Computed values

r2SCAN predicts that the polar orthorhombic Pca2_1 phase of ZrO₂ with 12.5% of its cations replaced by Y plane by plane in adjacent planes normal to its a axis and 3.12% of its O sites vacant for charge compensation (no applied stress, Zr₂₈Y₄O₆₂ supercell, polarization reversed uniformly by way of the tetragonal phase) (remark: the same calculation in r2SCAN+rVV10 missed its lab check; the polar phase is strongly distorted; includes an atom's hop to another site; real films switch at far lower fields) has an intrinsic coercive field from the path's steepest slope (forward) of 9.8 MV/cm and an intrinsic coercive field from the path's steepest slope (backward) of 7.8 MV/cm.
r2SCAN+rVV10 gives orthorhombic Pca2_1 HfO₂:Ce with Ce on 6.25% of cation sites and the dopants put into adjacent cation planes in turn, the planes normal to the polar phase's c axis (no applied stress, Hf₃₀Ce₂O₆₄ supercell, polarization reversed uniformly by way of the tetragonal phase) (remark: this method missed its lab check; real films switch at far lower fields) an intrinsic coercive field from the path's steepest slope (forward) of 16.2 MV/cm and an intrinsic coercive field from the path's steepest slope (backward) of 16.5 MV/cm.
PBEsol predicts that the polar Pca2₁ phase of ZrO₂ with 3.12 cat.% Ca and 3.12 cat.% Mo (0 GPa, one Zr₃₀CaMoO₆₄ quasirandom supercell, spatially uniform +P to −P switching, tetragonal pathway) (remark: the same calculation in r2SCAN+rVV10 missed its lab check; real films switch at far lower fields) has an intrinsic coercive field from the path's steepest slope (forward) of 8.2 MV/cm and an intrinsic coercive field from the path's steepest slope (backward) of 7.9 MV/cm.
r2SCAN+rVV10 predicts that wurtzite ZnO with Mg on 25% of the cation sites (stress-free, one quasi-random Zn36Mg12O48 cell, uniform polarization reversal through the layered hexagonal structure) (remark: this method missed its lab check; real films switch at far lower fields) has an intrinsic coercive field from the path's steepest slope (forward) of 13.5 MV/cm and an intrinsic coercive field from the path's steepest slope (backward) of 13.5 MV/cm.
r2SCAN gives wurtzite Al0.75Sc0.25N with O on 6.25% of the anion sites and compensating vacancies on 2.08% of the cation sites (stress-free, one quasi-random Al35Sc12N45O3 cell, uniform polarization reversal through the layered hexagonal structure) (remark: the same calculation in r2SCAN+rVV10 missed its lab check; real films switch at far lower fields) an intrinsic coercive field from the path's steepest slope (forward) of 20.5 MV/cm and an intrinsic coercive field from the path's steepest slope (backward) of 18.3 MV/cm.
PBEsol gives polar o-HfO₂ with 12.5% of the cations replaced by Al, placed by filling adjacent cation planes normal to its b axis in turn, and 3.12% of the O sites vacant for compensation (no applied stress, Hf₂₈Al₄O₆₂ supercell, polarization reversed uniformly by way of the tetragonal phase) (remark: the same calculation in r2SCAN+rVV10 missed its lab check; the tetragonal structure is distorted; real films switch at far lower fields) an intrinsic coercive field from the path's steepest slope (forward) of 28.3 MV/cm and an intrinsic coercive field from the path's steepest slope (backward) of 14.2 MV/cm.
r2SCAN predicts that Sc-doped wurtzite AlN with Sc on 25% of cation sites (film orientation (0001), biaxial strain -2%, one Al₃₆Sc₁₂N₄₈ SQS, switching path: uniform, via layered hexagonal) (remark: the same calculation in r2SCAN+rVV10 missed its lab check; real films switch at far lower fields) has an intrinsic coercive field from the path's steepest slope (forward) of 35.7 MV/cm and an intrinsic coercive field from the path's steepest slope (backward) of 35.4 MV/cm.
r2SCAN gives Ga-doped wurtzite Al₀.₇₅Sc₀.₂₅N with Ga on 16.7% of cation sites (film orientation (0001), biaxial strain -3%, one Al₂₈Sc₁₂Ga₈N₄₈ SQS, switching path: uniform, via layered hexagonal) (remark: the same calculation in r2SCAN+rVV10 missed its lab check; real films switch at far lower fields) an intrinsic coercive field from the path's steepest slope (forward) of 45.8 MV/cm and an intrinsic coercive field from the path's steepest slope (backward) of 46.4 MV/cm.
r2SCAN+rVV10 gives ZrO₂:Ge (polar orthorhombic, Pca2_1) with Ge on 3.12% of cation sites and 1.56% of O sites vacant, the vacancies uncompensated (zero stress, single Zr₃₁GeO₆₃ SQS cell, homogeneous polarization switching with polar and spacer layers interchanged) (remark: this method missed its lab check; real films switch at far lower fields) an intrinsic coercive field from the path's steepest slope (forward) of 10.6 MV/cm and an intrinsic coercive field from the path's steepest slope (backward) of 7.6 MV/cm.
LDA predicts that polar orthorhombic Hf₀.₅Zr₀.₅O₂ whose cation sites are 3.12% Y and 3.12% Sc, with 1.56% of the O sites vacant to compensate (zero stress, one Hf₁₅Zr₁₅YScO₆₃ SQS supercell, coherent switching, oxygen moving across the cation planes, Pbcm pathway) (remark: the same calculation in r2SCAN+rVV10 missed its lab check; real films switch at far lower fields) has an intrinsic coercive field from the path's steepest slope (forward) of 17.8 MV/cm and an intrinsic coercive field from the path's steepest slope (backward) of 17.1 MV/cm.
r2SCAN gives polar orthorhombic (Pca21) ZrO2 with Sc on 6.25% of the cation sites and compensating vacancies on 1.56% of the O sites ((001) film at -1% biaxial strain, one quasi-random Zr30Sc2O63 cell, uniform polarization reversal with oxygen crossing the cation planes, through Pbcm) (remark: the same calculation in r2SCAN+rVV10 missed its lab check; real films switch at far lower fields) an intrinsic coercive field from the path's steepest slope (forward) of 15.6 MV/cm and an intrinsic coercive field from the path's steepest slope (backward) of 15.4 MV/cm.
LDA gives w-Al₀.₇₅Sc₀.₂₅N with 12.5% O on the anion sublattice and 4.17% compensating vacancies on the cation sublattice (0 GPa, one Al₃₄Sc₁₂N₄₂O₆ quasirandom supercell, spatially uniform +P to −P switching through P6_3/mmc) (remark: the same calculation in r2SCAN+rVV10 missed its lab check; real films switch at far lower fields) an intrinsic coercive field from the path's steepest slope (forward) of 14.5 MV/cm and an intrinsic coercive field from the path's steepest slope (backward) of 11.6 MV/cm.